{"compound": "orthorhombic CaMgAg", "space_group": "Pnma", "method": "DFT (r2SCAN)", "phonon energy at which the cumulative resistivity at 77 K reaches 50% of its total [meV]": 9.4}
{"compound": "δ′-strontium metasilicate", "system": "electron transport", "method": "HSE06 + spin-orbit coupling", "Seebeck coefficient S at T = 900 K and doping concentration 1e+18 cm⁻³ [μV/K]": -530, "Seebeck coefficient S at T = 900 K and doping concentration 1e+19 cm⁻³ [μV/K]": -333, "Seebeck coefficient S at T = 900 K and doping concentration 1e+20 cm⁻³ [μV/K]": -152}
{"compound": "orthorhombic potassium hydrogen cyanamide", "space_group": "P2₁2₁2₁", "method": "DFT (r2SCAN)", "refractive index n_a (E ∥ a)": 1.602, "refractive index for light polarized along the b axis": 1.586, "n_c": 1.590}
{"compound": "orthorhombic In₂GeS₄", "space_group": "Pnma", "method": "DFT (r2SCAN)", "highest phonon frequency ω_max [cm-1]": 342, "⟨ω_ph⟩ [cm-1]": 185, "Debye temperature from the mean lattice vibrational frequency [K]": 355, "largest gap in the phonon spectrum [cm-1]": 13, "ZPE [meV per atom]": 34.4, "constant-volume specific heat capacity at 298 K [J g⁻¹ K⁻¹]": 0.374}
{"compound": "orthorhombic Be₂PN₃", "space_group": "Cmc2₁", "method": "DFT (r2SCAN)", "largest component of the Pockels tensor [pm/V]": 0.81, "maximum n³r [pm/V]": 7.62, "maximum n³r/ε with ε along the applied field [pm/V]": 0.81}
{"compound": "Zn4Te3Se", "space_group": "P-43m", "system": "Zn 2p3/2 core level", "method": "hybrid DFT (HSE06)", "E_B measured from E_VBM [eV]": 1018.67}
{"compound": "tetragonal CaNi₄As₃", "space_group": "P4/mmm", "method": "DFT (r2SCAN)", "bulk resistivity at room temperature [micro-ohm cm]": 34.0}
{"compound": "monoclinic CuSn₂As₃", "space_group": "Cc", "method": "r2SCAN+rVV10", "mean on-site force constant Φ_ii of Cu [N/m]": 93, "mean on-site force constant Φ_ii of Sn [N/m]": 154, "mean on-site force constant Φ_ii of As [N/m]": 147}
{"compound": "monoclinic silver tetrachloroaurate", "space_group": "C2/c", "system": "electron transport", "method": "r2SCAN + spin-orbit coupling", "remark": "The undoped crystal's own electrons and holes change the coefficient by 10 μV/K or more up to 10¹⁸ per cm³ at 600 K and up to 10¹⁹ at 900 K, and the second set's often at heavier doping and lower temperature too. Those values hang on the gap, and on giving electrons and holes the same relaxation time. r2SCAN usually makes a gap too narrow. HSE06 gives these bands a gap of 1.83 eV", "max. power factor/τ (T = 300 K) [×10¹⁰ W/(m K² s)]": 5.5, "max. power factor/τ (T = 600 K) [×10¹⁰ W/(m K² s)]": 11, "max. power factor/τ (T = 900 K) [×10¹⁰ W/(m K² s)]": 14}
{"compound": "cubic dirhodium phosphide", "space_group": "Fm3̄m", "method": "DFT (r2SCAN)", "Rh RMS displacement per axis at 298 K [angstrom]": 0.061, "P RMS displacement per axis at 298 K [angstrom]": 0.064}
{"compound": "tetragonal ScGeMoO₆", "space_group": "P4₂nm", "system": "at 300 K", "method": "r2SCAN+U", "cubic force at classical thermal amplitudes (% of harmonic)": 13, "percentage share of four-phonon interactions in the scattering of heat-conducting phonons": 4, "off-diagonal contribution to lattice thermal conductivity in percent": 6}
{"compound": "tetragonal LiSr₄Si₄N₈F", "space_group": "P4nc", "method": "DFT (r2SCAN)", "remark": "signs depend on the cell's orientation", "r13 [pm/V]": -0.54, "r51 [pm/V]": -0.17, "r33 [pm/V]": 0.00}
{"compound": "monoclinic CH₃N₄NaO₂", "space_group": "P2₁/c", "method": "r2SCAN and r2SCAN+rVV10", "static dielectric constant": 4.1}
{"compound": "hexagonal diamond Si", "space_group": "P63/mmc", "system": "at 300 K", "method": "DFT (r2SCAN)", "frequency ω at which the normalized cumulative κ_L reaches 50% [cm-1]": 102, "frequency ω at which the normalized cumulative κ_L reaches 90% [cm-1]": 217}
{"compound": "orthorhombic Ag₂SnTeS₂", "space_group": "Cmc2₁", "system": "electron transport", "method": "HSE06 + spin-orbit coupling", "max. power factor/τ (T = 300 K) [×10¹⁰ W/(m K² s)]": 1.4, "max. power factor/τ (T = 600 K) [×10¹⁰ W/(m K² s)]": 4.0, "max. power factor/τ (T = 900 K) [×10¹⁰ W/(m K² s)]": 9.0}
{"compound": "orthorhombic In₄S₃", "space_group": "Pnnm", "method": "r2SCAN+rVV10", "In a-axis RMS displacement at 298 K [angstrom]": 0.134, "rms displacement of In along the b axis at 298 K [angstrom]": 0.149, "rms displacement of In along c at 298 K [angstrom]": 0.143, "S a-axis RMS displacement at 298 K [angstrom]": 0.127, "rms displacement of S along the b axis at 298 K [angstrom]": 0.130, "rms displacement of S along c at 298 K [angstrom]": 0.106}
{"compound": "lutetium nickelate perovskite", "space_group": "P2₁/c", "method": "r2SCAN+U", "linear thermal expansion coefficient α_a at 300 K [ppm/°C]": 10.3, "coefficient of linear thermal expansion (CLTE) parallel to b at 300 K [ppm/°C]": 4.9, "coefficient of thermal expansion (CTE) in the c direction at 300 K [ppm/°C]": 11.2}
{"compound": "tetragonal strontium diazenide", "space_group": "I4/mmm", "method": "DFT (r2SCAN)", "remark": "without LO-TO splitting", "highest optical phonon frequency at Γ [cm-1]": 1511}
{"compound": "orthorhombic Mg₃SeS₂", "space_group": "Immm", "system": "electron transport", "method": "HSE06 + spin-orbit coupling", "max. power factor/τ (T = 300 K) [×10¹⁰ W/(m K² s)]": 7.3, "max. power factor/τ (T = 600 K) [×10¹⁰ W/(m K² s)]": 20, "max. power factor/τ (T = 900 K) [×10¹⁰ W/(m K² s)]": 37}
{"compound": "defect chalcopyrite HgAl₂S₄", "system": "valence-band holes", "method": "r2SCAN + spin-orbit coupling", "Seebeck coefficient S at T = 300 K and doping concentration 1e+18 cm⁻³ [μV/K]": 746, "Seebeck coefficient S at T = 300 K and doping concentration 1e+19 cm⁻³ [μV/K]": 548, "Seebeck coefficient S at T = 300 K and doping concentration 1e+20 cm⁻³ [μV/K]": 352, "Seebeck coefficient S at T = 300 K and doping concentration 1e+21 cm⁻³ [μV/K]": 172}
{"compound": "trigonal TbAl₂Ge₂", "space_group": "P3̄m1", "method": "DFT (r2SCAN)", "phonon energy at which the cumulative resistivity at 77 K reaches 50% of its total [meV]": 11}
{"compound": "LaVO4", "space_group": "P21/c", "method": "DFT (r2SCAN)", "ω_LO,max [cm-1]": 943}
{"compound": "monoclinic CaLa₂PdO₆", "space_group": "P2₁/c", "system": "at 600 K", "method": "DFT (r2SCAN)", "lattice thermal conductivity κ_L [W/mK]": 1.8, "isotope-pure lattice thermal conductivity (LTC) [W/mK]": 1.8, "phonon thermal conductivity for a grain size of 100 nm [W/mK]": 1.5, "lattice contribution to the thermal diffusivity [mm²/s]": 0.62, "volumetric heat capacity at constant volume [MJ/(m³ K)]": 2.86, "heat-capacity-weighted anharmonic linewidth-to-frequency ratio in percent": 5.8}
{"compound": "heterogenite (cobalt oxyhydroxide)", "space_group": "R3̄m", "system": "valence-band holes", "method": "HSE06 + spin-orbit coupling", "Seebeck coefficient S at T = 900 K and doping concentration 1e+18 cm⁻³ [μV/K]": 860, "Seebeck coefficient S at T = 900 K and doping concentration 1e+19 cm⁻³ [μV/K]": 662, "Seebeck coefficient S at T = 900 K and doping concentration 1e+20 cm⁻³ [μV/K]": 463, "Seebeck coefficient S at T = 900 K and doping concentration 1e+21 cm⁻³ [μV/K]": 267}